Calculated properties

According to hybrid DFT (HSE06), F14 K5 V3 in Cccm has a theoretical lowest direct bandgap of 3.40 eV.